{"compound": "Ni7Ga5", "space_group": "Immm", "method": "r2SCAN meta-GGA", "density [g/cc]": 9.00, "energy relative to the most stable decomposition products [meV atom⁻¹]": 43, "E_coh [eV atom⁻¹]": 4.23, "total DOS at the Fermi energy [per eV per atom]": 0.58}
{"compound": "LuRu3Si2", "space_group": "P6/mmm", "method": "r2SCAN meta-GGA", "mean atomic volume [Å³/atom]": 16}